DFT results

cubic ReTcO₆ in Fm3̄m / DFT (r2SCAN) / mean Bader basin volume (Re) 9.0 Å³ / mean Bader basin volume (Tc) 9.0 Å³ / mean Bader basin volume (O) 13.8 Å³
orthorhombic Y₃RhC₄ in Immm / DFT (r2SCAN) / states at the Fermi level per eV per atom of its element (Y 4d) 0.47 / states at the Fermi level per eV per atom of its element (Rh 4d) 0.52 / states at the Fermi level per eV per atom of its element (C 2p) 0.31
Sc7V9O24 in P1 / r2SCAN+U / gap slope with pressure -8.1 meV/GPa / calculated gap slope with log volume 1.58 eV / calculated least direct gap slope with log volume 1.57 eV / log moment slope with log volume 0.14 / hydrostatic bulk modulus 196 GPa
rhombohedral TlErTe₂ in R3̄m / r2SCAN+rVV10 / volume 33.5 Å³ per atom